First-principles data

[HSE06 on r²SCAN+rVV10 geometries] P21/c Hf0.5Zr0.5O2 co-doped with 12.5% Al and 6.25% Ti on the cation sublattice, charge-compensated by vacancies on 3.12% of O sites, stress-free, Hf13Zr13Al4Ti2O62 SQS supercell, one configuration (remark: not checked against measurements): calculated band gap (counting any defect levels) = 4.63 eV
[HSE06 on r²SCAN+rVV10 geometries] tetragonal P42/nmc phase of ZrO2 with 12.5% of its cations replaced by Ce atoms clustered on adjacent sites, Zr28Ce4O64 supercell, cell shape and volume relaxed to zero stress (remark: not checked against measurements): calculated band gap (counting any defect levels) = 4.14 eV
[DD-PBE0 on r²SCAN+rVV10 geometries] anatase TiO2 with 1 Hf for Ti in 8 formula units, (001) film at 0% biaxial strain, space group P-42m (remark: not checked against measurements): calculated band gap = 3.58 eV
[PBEsol] wurtzite AlN co-doped with Sr (8.33% of cation sites) and Zr (8.33% of cation sites), stress-free, Al40Sr4Zr4N48 SQS supercell, one configuration (remark: the same calculation in HSE06 missed its lab check): calculated band gap (counting any defect levels) = 2.13 eV
[HSE06 on r²SCAN+rVV10 geometries] polar Pca2₁ phase of ZrO2 with 12.5 cat.% Sc and 12.5 cat.% Ta, no applied stress, one quasirandom Zr24Sc4Ta4O64 supercell, single-domain homogeneous reversal by way of the T phase (P4_2/nmc): calculated band gap (at the transition state) = 5.34 eV
[HSE06 on r²SCAN+rVV10 geometries] monoclinic P21/c Hf0.5Zr0.5O2 with 9.38% cation-site Mg doping and 4.69% of O sites vacant for charge compensation, stress-free, Zr15Hf14Mg3O61 SQS supercell, one configuration (remark: not checked against measurements): calculated band gap (counting any defect levels) = 5.26 eV
[PBEsol] h-BN-like bulk Al0.67Sc0.33N (layers kept flat) with 6.25% of the cations replaced by Be and 2.08% of the N atoms removed for charge compensation, stress-free, Al29Sc16Be3N47 SQS supercell, one configuration (remark: the same calculation in HSE06 missed its lab check): calculated band gap (counting any defect levels) = 0.84 eV
[PBEsol] monoclinic P21/c HfO2 with 6.25% cation-site Sc doping and 1.56% of O sites vacant for charge compensation, polar-phase (001) in-plane lattice, ε_∥ = -1%, this phase in its lowest-energy epitaxial orientation, single quasirandom Hf30Sc2O63 supercell (remark: not checked against measurements): calculated band gap (counting any defect levels) = 3.70 eV
[r2SCAN] vacancy-compensated Gd-doped ZrO2 in the antipolar Pbca structure, 6.25% Gd on cation sites, 1.56% V_O on O sites, polar-phase (001) in-plane lattice, ε_∥ = 0%, this phase in its lowest-energy epitaxial orientation, single quasirandom Zr30Gd2O63 supercell (remark: not checked against measurements; 4f levels left out): calculated band gap (counting any defect levels) = 3.90 eV
[r2SCAN] wurtzite GaN with Sb on 33.3% of the cation sites, stress-free, one quasi-random Ga32Sb16N48 cell (remark: the same calculation in HSE06 missed its lab check): calculated band gap (counting any defect levels) = 0.93 eV
[HSE06 on r²SCAN+rVV10 geometries] Mn-substituted polar orthorhombic Hf0.5Zr0.5O2 with Mn on 9.38% of cation sites and 4.69% of the O sites vacant to compensate it, stress-free, Zr15Hf14Mn3O61 SQS supercell, one configuration (remark: not checked against measurements): calculated band gap (counting any defect levels) = 3.17 eV
[r²SCAN+rVV10] the 180° domain wall on (110) in polar orthorhombic (Pca21) ZrO2, with the tetragonal pattern kept and the polar layers in register (remark: not checked against measurements): calculated band gap (of a single domain, on the supercell's k-mesh) = 4.44 eV, calculated band gap (with the walls, on the supercell's k-mesh) = 4.45 eV, valence band edge relative to a single domain's = 0.01 eV, conduction band edge relative to a single domain's = 0.02 eV
[DD-PBE0 on r²SCAN+rVV10 geometries] Mg-substituted rutile TiO2 (8-f.u. supercell, 1 Mg_Ti, 1 oxygen vacancy), lowest-energy configuration found, (110) film under -2% biaxial strain, space group Cm (remark: not checked against measurements; for one orientation of the dopants): calculated band gap = 3.80 eV
[r²SCAN+rVV10] Ce-doped polar orthorhombic Hf0.5Zr0.5O2 (Pca2₁) with Ce on 6.25% of cation sites, (001) film, biaxial strain ε = -3%, one quasi-random cation arrangement in a Hf15Zr15Ce2O64 cell (remark: not checked against measurements): calculated band gap (counting any defect levels) = 2.52 eV
[HSE06] polar orthorhombic (Pca21) ZrO2 with Al on 12.5% of the cation sites and compensating vacancies on 3.12% of the O sites, with the dopants filling adjacent cation planes in turn, normal to the polar phase's b axis, stress-free, Zr28Al4O62 cell (remark: not checked against measurements; the polar phase is strongly distorted): calculated band gap (counting any defect levels) = 5.32 eV
[PBEsol] wurtzite Al0.75Sc0.25N co-doped with Zn (2.08% of cation sites) and Si (2.08% of cation sites), stress-free, Al34Sc12SiZnN48 SQS supercell, one configuration (remark: the same calculation in HSE06 missed its lab check): calculated band gap (counting any defect levels) = 3.24 eV
[HSE06 on r²SCAN+rVV10 geometries] Fe-doped tetragonal (P42/nmc) HfO2 with Fe on 12.5% of cation sites and compensating vacancies on 3.12% of O sites, stress-free, Hf28Fe4O62 SQS supercell, one configuration (remark: not checked against measurements; the tetragonal cell is distorted, and is tetragonal only on average): calculated band gap (counting any defect levels) = 3.56 eV
[r2SCAN] non-polar orthorhombic (Pbcn) HfO2 with N on 9.38% of the anion sites and compensating vacancies on 4.69% of the O sites, stress-free, Hf32O55N6 cell (remark: not checked against measurements): calculated band gap (counting any defect levels) = 3.13 eV
[HSE06 on r²SCAN+rVV10 geometries] Ga-doped tetragonal (P42/nmc) Hf0.5Zr0.5O2 with Ga on 12.5% of cation sites and compensating vacancies on 3.12% of O sites, polar-phase (001) in-plane lattice, ε_∥ = +2%, this phase in its lowest-energy epitaxial orientation, single quasirandom Hf14Zr14Ga4O62 supercell (remark: not checked against measurements; the tetragonal cell is distorted, and is tetragonal only on average): calculated band gap (counting any defect levels) = 5.41 eV
[LDA] La-substituted polar orthorhombic Hf0.5Zr0.5O2 with La on 12.5% of cation sites and 3.12% of the O sites vacant to compensate it, (111) film, biaxial strain ε = 0%, one quasi-random cation arrangement in a Hf14Zr14La4O62 cell (remark: not checked against measurements; the polar phase is strongly distorted): calculated band gap (counting any defect levels) = 3.64 eV
[r²SCAN+rVV10] Ti-site-substituted SrTiO3 in the perovskite structure (5 Sn per 8 f.u.), single quasirandom supercell with P1 symmetry at zero stress (remark: not checked against measurements; its symmetry isn't settled): calculated band gap = 3.18 eV
[HSE06 on r²SCAN+rVV10 geometries] tetragonal (P42/nmc) Hf0.5Zr0.5O2 co-doped with Y on 6.25% and Sc on 6.25% of the cation sites, with compensating vacancies on 3.12% of the O sites, stress-free, Hf14Zr14Y2Sc2O62 SQS supercell, one configuration (remark: not checked against measurements): calculated band gap (counting any defect levels) = 5.68 eV
[HSE06 on r²SCAN+rVV10 geometries] Si-doped monoclinic Hf0.5Zr0.5O2 (P21/c) with 6.25% of cation sites substituted, polar-phase (111) in-plane lattice, ε_∥ = -2%, this phase in its lowest-energy epitaxial orientation, single quasirandom Hf15Zr15Si2O64 supercell (remark: not checked against measurements; the monoclinic phase is strongly distorted): calculated band gap (counting any defect levels) = 5.74 eV
[HSE06 on r²SCAN+rVV10 geometries] polar orthorhombic (Pca21) Hf0.5Zr0.5O2 with Gd on 3.12% of the cation sites and F on 1.56% of the anion sites, stress-free, one quasi-random Zr16Hf15GdO63F cell, uniform polarization reversal with the polar and spacer layers swapping roles (remark: another path to the same state is lower; 4f levels left out): calculated band gap (at the transition state) = 6.24 eV